We ran DFT-PBEsol on NbTaZr [P3m1] and found that its mean atomic volume is 19 Å^3/atom. We ran r²SCAN+rVV10 on Al3Cu2NiSc2Zr [Amm2] (+2.25% isotropic strain within the (100) plane) and found that its mean atomic volume is 16 Å^3/atom.